Calculated properties

1. hydrogen interstitial (H_i) in amorphous InGaZnO4, sample #7, 168 atoms: HISS + transition-state theory with r²SCAN prefactors (remark: a learned potential made the glass; the activation energy is too high, to judge by measurements) log10 of the defect's diffusivity in cm²/s (charge +1, at 100 °C) -16.7, log10 of the defect's diffusivity in cm²/s (charge +1, at 200 °C) -13.6, log10 of the defect's diffusivity in cm²/s (charge +1, at 300 °C) -11.7, log10 of the defect's diffusivity in cm²/s (charge +1, at 400 °C) -10.3
2. a-HfO2 (6.7 OH/nm²), surface Hf atom (bonded to 6 O, and to N of the adsorbate; 1.4 Å below the adsorbate-free surface's top heavy atom) beside intact adsorbed ZrCp(NMe2)3, at a coverage of 0.84/nm²: HSE06 ΔSCF on r²SCAN+rVV10 geometries (remark: its lab check passed, but had no case like this; one small patch, and a learned potential made the glass; its calibration, in a metal, may not carry over; a bond of the surface opens; less sure for a transition metal in a compound) core-level Hf 4f7/2 binding energy (from the vacuum level of the adsorbate-free surface, calibrated to one measured line) 21.12 eV
3. gaseous Sn(NMe2)⁻, triplet, anion of: (dimethylamido)tin: r²SCAN-D4//ωB97X-D3(BJ) (remark: the singlet is spin-contaminated, so the true gap is probably about twice this) electronic energy of the singlet relative to the triplet 0.17 eV
4. rutile-phase TiO2, (101) film at -1% biaxial strain, space group P21/c, the ideal rutile cell's axes, single domain at 0 K and fixed strain: r²SCAN+rVV10 with its own Born charges and ε∞ (remark: this method missed its lab check; functionals disagree over twofold along one direction; undoped rutile TiO2 comes out much too soft) static permittivity along a 198, static permittivity along b 183, static permittivity along c 289